DFT results

Q: What does r2SCAN give for TiMnCoPt (space group F-43m)?
A: The mean Ti Bader volume is 9.3 Å³, the mean Mn Bader volume is 11.0 Å³, the mean Co Bader volume is 14.0 Å³ and the mean Pt Bader volume is 22.4 Å³.

Q: What does r2SCAN+rVV10 give for C12H32O22Yb2 (space group P-1)?
A: The mean Yb Bader volume is 11.6 Å³, the mean H Bader volume is 3.4 Å³, the mean C Bader volume is 6.7 Å³ and the mean O Bader volume is 16.2 Å³.